Computed values

Calculations on an O atom (bonded to 1 In, 1 Ga and 1 Zn at 1.80 to 2.16 Å) in InGaZnO4 quenched into the amorphous state at 3 K ps⁻¹ (defect-free, quenched sample 1) with HSE06 on r2SCAN geometries (remark: such values missed their lab check; a learned potential made the glass) yield a C_Q(¹⁷O) of 4.89 MHz.
Calculations on an O atom (bonded to 1 Ga and 3 Zn; to 1 Ga and 2 Zn without the defect; 2.58 Å from the defect) at an O vacancy holding two H (charge 0; as two H on metals; the missing O was bonded to 1 In, 1 Ga and 2 Zn; nearest metals In at 1.9 Å, Zn at 2.4 Å, Zn at 2.4 Å, Ga at 2.7 Å and Zn at 3.4 Å) in amorphous InGaZnO_x (In/Ga/Zn molar ratio 1/1/2) with r2SCAN (remark: such values missed their lab check; a learned potential made the glass; includes a lasting rearrangement of the glass) yield a C_Q(¹⁷O) of 2.26 MHz and an asymmetry parameter η of the electric field gradient tensor of 0.41.
Calculations on an O atom (bonded to 2 In and 2 Ga; 2.34 Å from the defect) at an O vacancy holding one H (charge +1; as H on metal; the missing O was bonded to 1 In, 1 Ga and 2 Zn; nearest metals Ga at 1.7 Å, Zn at 2.1 Å, Zn at 2.3 Å, In at 2.8 Å and Ga at 3.5 Å) in amorphous InGaZnO_x (In/Ga/Zn molar ratio 1/3/2) with r2SCAN (remark: such values missed their lab check; a learned potential made the glass) yield a C_Q(¹⁷O) of 1.19 MHz and an asymmetry parameter η of the electric field gradient tensor of 0.76.
Calculations on an O atom (bonded to 2 In and 2 Zn; 2.95 Å from the defect) at an O vacancy holding one H (charge +1; as H on metal; the missing O was bonded to 2 In and 2 Ga; nearest metals Ga at 1.8 Å, Ga at 2.1 Å, In at 2.5 Å, In at 2.5 Å and Zn at 3.2 Å) in amorphous InGaZnO_x (In/Ga/Zn molar ratio 4/2/3) with LAK on r2SCAN geometries (remark: such values missed their lab check; a learned potential made the glass) yield a C_Q(¹⁷O) of -2.02 MHz.